DFT results

Mo$_{2}$SSe$_{2}$Te (space group P3m1), ordering with P3m1 symmetry, 4% of pairs unlike / SCAN (remark: doubtful: it includes the strain energy of another functional's geometry) / relative energy vs. the P3m1 ordering with 31% heteroatomic pairs -1.920 meV per atom